Calculated properties

Compound  Symmetry  Functional  Result
Ag2HfO3  P6_3  DFT (r2SCAN)  density 8.17 g/cm^3; signed distance to the hull of all other phases (positive above) 31 meV per atom; atomization energy per atom 5.38 eV/atom
ZrTiWMn3  P6_3mc  DFT (r2SCAN)  density 8.66 g/cm^3; atomization energy per atom 4.74 eV/atom; electronic DOS g(EF) 0.943 per eV per atom
Sc4Si  Pbcm  DFT (r2SCAN)  density 3.03 g/cm^3; signed distance to the hull of all other phases (positive above) 106 meV per atom; atomization energy per atom 4.48 eV/atom; electronic DOS g(EF) 0.66 per eV per atom
Au7Sn2C  P-1  DFT (r2SCAN)  density 14.19 g/cm^3; signed distance to the hull of all other phases (positive above) 45 meV per atom; atomization energy per atom 3.82 eV/atom; electronic DOS g(EF) 0.28 per eV per atom
ZnPd2SiO5  P4/nmm  DFT (r2SCAN)  density 6.28 g/cm^3; signed distance to the hull of all other phases (positive above) 215 meV per atom; atomization energy per atom 4.60 eV/atom
CuRu2OI6  Immm  r2SCAN+rVV10  density 5.55 g/cm^3; signed distance to the hull of all other phases (positive above) 173 meV per atom; atomization energy per atom 3.06 eV/atom; electronic DOS g(EF) 0.38 per eV per atom
VFeAu  P4/nmm  DFT (PBEsol)  density 12.41 g/cm^3; signed distance to the hull of all other phases (positive above) 91 meV per atom; electronic DOS g(EF) 0.87 per eV per atom
SrGaS3  C2/c  DFT (r2SCAN)  density 3.55 g/cm^3; signed distance to the hull of all other phases (positive above) 85 meV per atom; atomization energy per atom 4.07 eV/atom